HSE06 ΔSCF on r²SCAN geometries predicts that an O atom (neighbours Ga at 1.82 Å (which has 4 O), Zn at 1.94 Å (4 O), In at 2.13 Å (4 O); 2.93 Å from the defect) at an O vacancy holding one H (charge -1; as H on metal; the missing O was bonded to 1 In and 2 Ga; nearest metals Ga at 1.6 Å, In at 2.1 Å, Ga at 2.5 Å, Zn at 3.4 Å and In at 3.5 Å) in underdense amorphous InGaZnO4 of density 5.53 g/cm³ (remark: not checked against measurements; a learned potential made the glass; metals trap two of the electrons, and in HSE06 such forms are almost never as stable as charge +1; includes a lasting rearrangement of the glass; without the cell's charged background, about 0.2 eV higher per unit of positive charge) has an O 1s BE shift vs. mean O BE of the defect-free film of 0.04 eV.